Computed values

[HSEsol] Au3 Cu1(10-10) (R-3m), 8.2 Å thick film: work function = 5.09 eV
[HSE06 hybrid DFT] PdNiIn2Bi (P3m1), (11-20) surface, 4.5 Å film: calculated band gap = 0.00 eV
[GGA-PBEsol] As1 Ba2 Ga1 Pd6 (R-3m): formation energy = -0.63 eV per atom
[MS-PBEl] Al4 In2 N3 P3 (P1), Sn substituting for In (site 1 of 2), substitution level 1/4 (remark: doubtful: it includes the strain energy of another functional's geometry): substitution energy = 0.46 eV
[r²SCAN+rVV10] Co3NiO8 (R-3m): formation energy = -1.01 eV per atom
[GGA-PBEsol] ordered Zr0.75Ti0.25Pd3 (P-3m1): calculated band gap = 0.00 eV
[r2SCAN meta-GGA] Cs1 F5 K1 Mo1 O1 (Imm2): net magnetic moment = 0.11 μB per atom
[r2SCAN meta-GGA] C3 O2 Zr6(110) (C2/m), 14.1 Å thick film: density of states within about 0.2 eV of the Fermi level = 0.421 states/eV per atom
[GGA-PBEsol] RhAg3Zn4 (P4/mmm), (110) surface, 4.3 Å film: surface energy = 1.24 J/m²
[GGA-PBEsol] B1 Br1 Mg2 N2, slab cut parallel to the (010) plane, approximately 10 Å thick, with Ga on the outermost B sites: electron affinity = 3.12 eV
[GGA-PBEsol] Sc4BBi2 (I4/mmm): lowest optical phonon at the zone centre (negative if imaginary) = 65.85 cm⁻¹
[HSE06 hybrid DFT] PbCdSn2Se4 (P-1), neutral Pb-on-Se antisite (next to 2 Cd, 1 Pb and 3 Sn), 32-atom cell: calculated gap between filled and empty levels = 0.000 eV
[GGA-PBEsol] Ge1 Ir1 Mg1 (P-62m): bulk modulus = 154 GPa
[r²SCAN+SOC] C7 Ge1 Si8 (Pmm2), neutral C vacancy (site 5 of 5), 64 atoms per supercell, pure elements as reference: formation energy = 4.32 eV
[r²SCAN+D3(BJ)] Ag2 Ca1 Se4 Si1(100) (I222), 14.1 Å thick film: ionization potential = 5.22 eV
[PET-MAD-S 1.6 (machine-learned potential)] Ag1 Pd1 (P-6m2): volume = 16.1 Å³ per atom
[DFT-LDA] Al1 In1 Sc1(11-20) (P-6m2), 13.9 Å thick film: work function = 4.42 eV
[rVV10] LaHCl2 (R3m), sheet, 3 layers: calculated smallest direct gap = 4.127 eV
[HSE06 hybrid DFT] Ge6 Ta1 V2(001) (C222), 6.6 Å thick film: work function = 4.34 eV
[HSE06 hybrid DFT] ramsdellite titanium(IV) oxide, Re substituting for Ti, substitution level 1/8: substitution energy = 5.78 eV
[HSE06 hybrid DFT] Ca1 Mg14 Zr1 (P4/mmm), neutral Zr antisite on the Mg site (site 1 of 5), 32-atom simulation cell: density of states within about 0.4 eV of the Fermi level = 0.493 states/eV per atom
[MACE-MPA-0 (machine-learned potential)] Hf2Zr2NbS10 (P3m1), neutral S vacancy (site 8 of 10), 45-atom cell, from the pure elements (remark: doubtful: it includes the strain energy of another functional's geometry): formation energy = 2.48 eV
[HSE06 hybrid DFT] CmCl3(0001) (P6_3/m), 4.1 Å thick film: electron affinity = 2.60 eV
[optB88-vdW] Al2 N1 Ti6 (P-3m1), neutral Ti antisite on the Al site, 27 atoms per supercell, pure elements as reference (remark: doubtful: it includes the strain energy of another functional's geometry): formation energy = 1.39 eV
[HSE06 hybrid DFT] karrooite (magnesium dititanate), Cu substituting for Ti, 8.33% Cu substitution: calculated widest gap near the Fermi level = 2.151 eV, calculated gap between filled and empty levels = 1.642 eV, net spin moment of the cell = 1 μB, largest spin moment on one atom = 0.680 μB [experiment: undoped MgTi2O5 (Cmcm): band gap 3.6 eV (298 K)]
[MACE-MPA-0 (machine-learned potential)] HfFe2Ge (Fm-3m), (110) surface, 12.5 Å film: surface energy = 1.76 J/m²
[PBEsol+DMFT] φ-AgIn2, Mo substituting for In, substitution level 1/16: largest lasting moment of a d shell in the paramagnet = 1.550 μB, largest instantaneous moment of a d shell = 2.447 μB
[r2SCAN meta-GGA] 211 MAX phase Ta2AlC, Sb substituting for Ta, substitution level 1/16: density of states within about 0.4 eV of the Fermi level = 0.338 states/eV per atom
[r2SCAN meta-GGA] Al3 Rh1 (P4_2/mnm), Fe substituting for Rh, substitution level 1/8: density of states within about 0.4 eV of the Fermi level = 0.252 states/eV per atom
[r2SCAN meta-GGA] B2 Co3 Mn1 (Fmm2), neutral Mn antisite on the Co site (next to 4 B, 7 Co and 4 Mn), 36-atom simulation cell: density of states within about 0.4 eV of the Fermi level = 0.525 states/eV per atom, spin polarisation near the Fermi level = -18.21 %, net spin moment of the cell = 41.38 μB, largest spin moment on one atom = 2.954 μB
[PBEsol+SOC] linzhiite (iron disilicide), Co substituting for Si, substitution level 1/16: density of states within about 0.4 eV of the Fermi level = 0.466 states/eV per atom, net spin moment of the cell = 0.740 μB, largest spin moment on one atom = 0.543 μB, largest orbital moment on one atom, in size = 0.047 μB
[HSE06 hybrid DFT] CsCl-type ScAu, Cd substituting for Sc, substitution level 1/16: density of states within about 0.4 eV of the Fermi level = 0.494 states/eV per atom